First-principles data

At the r2SCAN meta-GGA level, TaCoAu<sub>2</sub> in P4mm, no. 99 shows a plasma energy ħω_p of 3.94 eV, a root-mean-square Fermi velocity of 4.07 ×10⁵ m/s, a product of electrical resistivity ρ and carrier mean free path λ of 14.1 ×10⁻¹⁶ Ω m², a smallest principal plasma frequency of 3.05 eV, a Drude plasma energy (maximum over directions) of 4.31 eV and a product of bulk resistivity and mean free path (ρ<sub>0λ</sub>) along the optimal axis of 11.8 ×10⁻¹⁶ Ω m².

At the r2SCAN+rVV10 level, C<sub>15</sub>H<sub>11</sub>Cl<sub>2</sub>NOS in P-1, no. 2 shows a per-atom electron population of the occupied N(2p) states of 3.3, an occupied N 2p band centre relative to the VBM of -5.71 eV, a per-atom electron population of the occupied S(3p) states of 4.0, an occupied S 3p band centre relative to the VBM of -2.22 eV, a per-atom electron population of the occupied Cl(3p) states of 5.1 and an occupied Cl 3p band centre relative to the VBM of -3.30 eV.